* N3NbTa(01-12) slab (R-3, No. 148): r²SCAN surface energy per unit area 1.59 J/m²
* O2Pb(120) slab (I4/m, No. 87): r²SCAN surface energy per unit area 0.57 J/m²
* N3Ti3Zr(31-2) slab (C2/m, No. 12): r²SCAN surface energy per unit area 1.62 J/m²
* SrAgAl4Si2 (R-3m), (11-20) surface: r²SCAN surface energy per unit area 1.02 J/m²
* RbSiTe4TlZn(001) slab (C2/c, No. 15): r²SCAN surface energy per unit area 0.12 J/m²
* Cu2P3S5Y7(0001) slab (P3m1, No. 156): r²SCAN surface energy per unit area 0.65 J/m²
* ScSbO4 (P21212), (102) surface: r²SCAN surface energy per unit area 1.56 J/m²
* NiAs-type MgS(11-24) slab (P63/mmc, No. 194): r²SCAN surface energy per unit area 0.76 J/m²
* Zr3NiAl2N (Fd-3m), (100) surface, no spin: PBEsol surface energy per unit area 2.33 J/m²
* ClCs2NO3(110) slab (Pnma, No. 62): r2SCAN+rVV10 (remark: perhaps lowered by a distortion) surface energy per unit area 0.26 J/m²
* Cs2IInSe2(110) slab (I-4m2, No. 119): r2SCAN+rVV10 (remark: may be polar) surface energy per unit area 0.50 J/m²
* C6Nb(0001) slab (R-3m, No. 166): r²SCAN (remark: perhaps lowered by a distortion) surface energy per unit area 0.58 J/m²